Q: What does DFT-PBEsol give for Ge incorporated on the Mg sublattice (site 1 of 2) in Mg3V2O8 (Cmce, orthorhombic) (1 in every 6 substituted)?
A: The energy of substitution is 4.18 eV.

Task: estimate the DFT-r2SCAN result for Se incorporated on the I sublattice in a sheet of RhClI2 (1 in every 16 substituted).
Answer: energy of substitution 0.65 eV

Task: estimate the DFT-PBEsol result for Ge incorporated on the Sn sublattice (site 3 of 3) in Ca2AgZn3Sn4 (C222, orthorhombic) (1 in every 12 substituted).
Answer: energy of substitution -0.08 eV

Task: estimate the DFT-r2SCAN result for S incorporated on the O sublattice in Sc3IrO (Cmcm, orthorhombic) (1 in every 6 substituted).
Answer: energy of substitution 3.14 eV

Q: What does DFT-r2SCAN give for O incorporated on the N sublattice (site 1 of 3) in Zr7C2N5 (P-1, triclinic) (1 in every 10 substituted)?
A: The energy of substitution is -1.67 eV.

Q: What does DFT-PBEsol give for W incorporated on the vanadium sublattice in HfV6Ge6 (P6/mmm, hexagonal) (1 in every 18 substituted) (remark: doubtful)?
A: The energy of substitution is 0.97 eV.

Task: estimate the vdW-DF3-opt1 result for Se incorporated on the As sublattice (site 2 of 3) in ordered AlP0.25As0.75 (P3m1, trigonal) (1 in every 12 substituted).
Answer: energy of substitution 0.53 eV

Task: estimate the AM05 result for La incorporated on the Th sublattice in Th2Al2C3 (Pnnm, orthorhombic) (1 in every 8 substituted) (remark: doubtful: it includes the strain energy of another functional's geometry).
Answer: energy of substitution 0.98 eV

Task: estimate the DFT-r2SCAN result for Cd incorporated on the Mo sublattice in Mo3Ir (Pm-3n, cubic) (1 in every 24 substituted).
Answer: energy of substitution 1.41 eV

Q: What does vdW-DF3-opt1 give for I substituting for Te in Nb2Te (P4/nmm) (1 in 8) (remark: doubtful: it includes the strain energy of another functional's geometry)?
A: The energy of substitution is 0.37 eV.

Task: estimate the MS-B86bl result for S incorporated on the Se sublattice in Pd3Tl2Se2 (R-3m, rhombohedral) (1 in every 8 substituted) (remark: doubtful: it includes the strain energy of another functional's geometry).
Answer: energy of substitution 0.04 eV

Q: What does HSE06+D3(BJ) give for As incorporated on the S sublattice (site 6 of 8) in HfTi2SnS8 (P3m1, trigonal) (1 in every 24 substituted) (remark: doubtful)?
A: The energy of substitution is 2.51 eV.